optB88-vdW//rev-vdW-DF2 run on overall reaction MoO2Br2 (g) + 5SiH4 (g) → MoSi2 (s) + SiBr2 (g) + 2SiO (g) + 10H2 (g) (remark: this method missed its lab check, putting depositions too far uphill) finished: E_elec(products) − E_elec(reactants) = 1.78 eV, free energy change of the reaction at 200 °C, 1 bar of each gas = -2.47 eV, free energy change of the reaction at 300 °C, 1 bar of each gas = -3.28 eV, free energy change of the reaction at 400 °C, 1 bar of each gas = -4.10 eV
rev-vdW-DF2 run on reaction RuCp2(g) + SiCl4(g) + 7 H2(g) → RuSi(s) + 5 C2H4(g) + 4 HCl(g) (remark: this method missed its lab check, putting depositions too far uphill) finished: E_elec(products) − E_elec(reactants) = 1.57 eV, free energy change of the reaction at 200 °C, 1 bar of each gas = 1.19 eV, free energy change of the reaction at 300 °C, 1 bar of each gas = 0.96 eV, free energy change of the reaction at 400 °C, 1 bar of each gas = 0.76 eV